DFT-LDA gives GaAlSb2 in R3m a computed band gap of 0.4 eV.
DFT (PBEsol) gives FeSc₂O₃S in P6̄m2 (non-spin-polarized) an average DOS within approximately ±0.4 eV of the Fermi level of 0.763 states/eV per atom and an E − E_FM (reference started ferromagnetic) of 1175 meV per Fe atom.
DFT-LDA predicts that zincblende gallium arsenide in F4̄3m ([110], [001] shear strain component = +1.5%) has a frequency of the lowest Γ-point optical mode (negative values denote imaginary frequencies) of 271.4 cm-1.
PET-OMAD-S (machine-learned potential) predicts that SnSb (tin antimonide) in P4/mmm (+1.5% strain applied along the [110] axis) has a frequency of the lowest Γ-point optical mode (negative values denote imaginary frequencies) of 31.07 cm-1.
PET-OMat-S (machine-learned potential) predicts that MnCoNi6 in P4/mmm (-1.5% uniaxial strain along [001]) has a V/N of 11 Å³ per atom.
PET-OMAD-S (machine-learned potential) predicts that NbTaTiN₃ in P3m1 (remark: without LO-TO splitting) has an ω_max(Γ) of 601 cm-1.
GFN1-xTB (tight binding) gives W3MoSe8 in Pmm2 (at 6 GPa) a computed band gap of 0.6 eV.
DFT (PBE) predicts that ordered Ta₀.₂₅Nb₀.₇₅Co₂ in R3m (+1.6% strain applied along the [0001] axis) has a strain averaged over the two transverse directions of -0.397 %.